Computed values

| crystal | space group | method | magnitude of the exchange splitting of the conduction band edge [eV] | interband spacing to the next-higher band at the electron band edge [eV] | minimum splitting between the top two valence bands near the VBM [eV] | mh* along the lightest direction [m_0] | maximum eigenvalue of the hole effective-mass tensor [m_0] | depth of the highest opposite-spin valence state below the valence band maximum [eV] |
|---|---|---|---|---|---|---|---|---|
| CuAu-I ordered InGaAs2 | P-4m2 | a calculation of effective masses (r2SCAN on HSE06's structure, without spin-orbit coupling) | 0.00 | 1.55 | 0.00 | 0.33 | 0.40 | 0.00 |
| ordered Cd0.25Zn0.75S | P-43m | a calculation of effective masses (r2SCAN on HSE06's structure, without spin-orbit coupling) | 0.00 | 1.59 | 0.00 | 0.88 | 0.88 | 0.00 |
| CdLu2S4 thiospinel | - | a calculation of effective masses (r2SCAN on HSE06's structure, without spin-orbit coupling) | 0.00 | 1.23 | 0.00 | 0.98 | 0.98 | 0.00 |
| rutile germania | P42/mnm | a calculation of effective masses (r2SCAN on HSE06's structure, without spin-orbit coupling) | 0.00 | 4.14 | 0.72 | 1.22 | 1.90 | 0.00 |
| ordered Ga0.5Al0.5Br2 | Pnna | a calculation of effective masses (r2SCAN on HSE06's structure, without spin-orbit coupling) | 0.00 | 0.04 | 0.00 | 6.64 | 13.21 | 0.00 |